Formula & Symmetry & Theory & Result \\
\hline
orthorhombic Ag1 C4 N3 & Ima2 & r²SCAN+SOC & SOC-induced valence-band spin splitting 5 meV; SOC-induced conduction-band spin splitting 0.00 meV \\
tetragonal Cl7 Ge2 Rb3 & I4/mmm & r²SCAN+SOC & SOC-induced valence-band spin splitting 0.00 meV; α (VB spin splitting) 0.00 eV Å; SOC-induced conduction-band spin splitting 0.00 meV; coefficient α of the linear-in-k spin splitting in the conduction band 0.00 eV Å \\
triclinic C$_{8}$H$_{20}$N$_{6}$NiS$_{2}$ & P-1 & r²SCAN+SOC & SOC-induced valence-band spin splitting 0.00 meV; α (VB spin splitting) 0.00 eV Å; SOC-induced conduction-band spin splitting 0.00 meV; coefficient α of the linear-in-k spin splitting in the conduction band 0.00 eV Å \\
monoclinic C$_{6}$H$_{14}$Bi$_{2}$I$_{8}$N$_{2}$O$_{4}$S$_{2}$ & P2$_{1}$ & r²SCAN+SOC & SOC-induced valence-band spin splitting 29 meV; α (VB spin splitting) 0.21 eV Å; SOC-induced conduction-band spin splitting 41 meV; coefficient α of the linear-in-k spin splitting in the conduction band 0.25 eV Å \\